| Crystal | Space group | Case | Method | Remark | Result | observed |
|---|---|---|---|---|---|---|
| fluorite CdF2 | #225 | +2.4% biaxial strain in the (001) plane | DFT (r2SCAN) | doubtful | harmonic average of the effective mass of holes over crystal directions 2.633 m_0 | - |
| zinc-blende ZnSe | - | +2% uniaxial strain along [001], other dimensions held | rSCAN | - | harmonic average of the effective mass of holes over crystal directions 0.274 m_0; energy relative to the unstrained structure 2.503 meV per atom; axial stress under uniaxial loading (tensile positive) 1.798 GPa | unstrained ZnSe (F-43m): hole mass 0.6 m_e (density-of-states) |
| orthorhombic K2Li2TeS | #74 | - | WC | doubtful | harmonic average of the effective mass of holes over crystal directions 1.051 m_0 | - |
| InAlP2 | P3m1 | - | mBJ | - | harmonic average of the effective mass of holes over crystal directions 0.388 m_0 | - |
| B4PN3 | P-43m | - | DFT (PBE) | - | harmonic average of the effective mass of holes over crystal directions 0.424 m_0; G_VRH 261.2 GPa; VRH-averaged elastic modulus E 596.6 GPa; maximum zone-centre vibrational frequency of the computational cell 1153 cm^-1; E_mix (ref. BP and BN, both F-43m) 480.7 meV per atom; VRH Poisson's ratio 0.142 | - |
| ScInN2 | P-4m2 | -1% biaxial strain in the (001) plane | DFT (PBE) | - | harmonic average of the effective mass of holes over crystal directions 1.112 m_0; energy relative to the unstrained structure 1.353 meV per atom; average in-plane stress (tensile positive) -1.355 GPa | - |
| scheelite-type BaMoO4 | #88 | - | DFT (r2SCAN) | doubtful | harmonic average of the effective mass of holes over crystal directions 3.060 m_0 | - |
| cubic Rb2AgBiCl6 | #225 | on the lattice of Cs2AgBiCl6 | DFT (r2SCAN) | - | harmonic average of the effective mass of holes over crystal directions 0.436 m_0 | - |
| InGaP2 | P3m1 | on the lattice of InAlP2 | DFT-LDA | - | harmonic average of the effective mass of holes over crystal directions 0.171 m_0 | - |
| rhombohedral SrCAs2 | #166 | - | rev-vdW-DF2 | - | harmonic average of the effective mass of holes over crystal directions 0.200 m_0; c11 27.21 GPa; c12 23.09 GPa; c13 21.92 GPa; c33 48.03 GPa | - |
| Tl2CdCl4 | I4/mmm | on the lattice of Cs2CdCl4 | vdW-DF2 | doubtful | harmonic average of the effective mass of holes over crystal directions 1.661 m_0 | - |
| rock-salt BaSe | Fm-3m | at 6 GPa | DFT (PBEsol) | - | harmonic average of the effective mass of holes over crystal directions 0.417 m_0; G_VRH 26.50 GPa; VRH-averaged elastic modulus E 70.08 GPa; c11 158.1 GPa; c12 19.66 GPa | - |